Calculated properties

Crystal	Space group	System	Functional	Remark	Work function [eV]
monoclinic La6Co2N(010) surface	C2/m	5.7 Å thick	HSE06	-	2.5
orthorhombic Au5Cu(010) surface	Amm2	8.5 Å thick	HSE06	-	4.9
tetragonal VNi2Ga(110) surface	P4/mmm	5.6 Å thick	PBEsol	-	4.6
cubic Ta4SiSe8(001) surface	F-43m	5.2 Å thick	r2SCAN+SOC	-	4.6
orthorhombic TaWO4(100) surface	Pmn21	6.9 Å thick	PBEsol	doubtful: the cell isn't fully relaxed	3.6
rhombohedral Co2NiCu(11-20) surface	R3m	7.4 Å thick	HSE12s	doubtful	4.2
AuAg2	Immm	(100) surface, 5.7 Å film	MS0	doubtful	4.3
tetragonal TiNbGe(001) surface	I4/mmm	14.2 Å thick	HSE06	-	3.6
tetragonal AgAl3(100) surface	P4/nmm	8.6 Å thick	r2SCAN+D4	-	4.1
tetragonal CoNi3Cu2(110) surface	P4mm	7.0 Å thick	HSE06	doubtful: the cells may be in different spin or electronic states, so their differences needn't come from the stated change	4.2
NbW3Mo2	Imma	(001) surface, 9.0 Å film	r²SCAN	-	4.6
orthorhombic La2SnSe5(100) surface	Pbam	12.1 Å thick	LDA	doubtful	5.5
Hf2O	-	thin (001)-oriented layer, around 8 Å in thickness	PBEsol	-	3.4
monoclinic In5S7(110) surface	C2/m	3.6 Å thick	PBEsol+D3(BJ)	-	4.9
orthorhombic Ti3Se(010) surface	Cmcm	9.4 Å thick	r²SCAN	-	3.9
triclinic RuAs3(001) surface	P-1	19.3 Å thick	r²SCAN	doubtful	4.9
Sc2IrCo	Fm-3m	(110) surface, 8.9 Å film	BEEF-vdW	doubtful	4.2
tetragonal Cu2STe	P4mm	nanosheet, N = 4 layers	LDA	doubtful	6.1
RuCo2Ag	P3m1	(11-20) surface, 6.6 Å film	r2SCAN+rVV10	-	4.4
Zr8Sn	-	thin (110)-oriented layer, approximately 14 Å thick, {100} in cubic notation	PBEsol	-	4.1
Ta2W3	-	thin (001)-oriented layer, t_film ≈ 8 Å, surface ∥ parent {100}_cubic, outermost W → Nb	HSE12s	-	3.9
hexagonal Au7Cu2(10-10) surface	P-62m	6.7 Å thick	r²SCAN	doubtful	5.1
IrSbAs	P21/c	(001) surface, 14.7 Å film	PBEsol	-	4.7
Heusler TiPd2Al(110) surface	Fm-3m	19.7 Å thick	HISS	-	4.3
MgB2 (magnesium diboride)	-	thin (10-11)-oriented layer, around 11 Å in thickness	MS1	-	3.3
cubic Y2NiZn(110) surface	Fm-3m	9.7 Å thick	r²SCAN	-	3.3
orthorhombic Y2Rh2Zn(010) surface	Immm	8.7 Å thick	LDA	-	3.3
tetragonal SrFe2P2(101) surface	I4/mmm	7.1 Å thick	PBEsol	-	4.5
tetragonal Zr4CN(110) surface	I41md	8.1 Å thick	PBEsol	-	3.1
tetragonal Fe2MnGeN(100) surface	I4/mcm	5.1 Å thick	vdW-DF2	not the ground state	4.6
RuIrCu	P4/nmm	(100) surface, 10.7 Å film	HSE06	-	4.6
rhombohedral Y4SeS2(10-11) surface	R-3m	10.0 Å thick	HSE06	-	3.3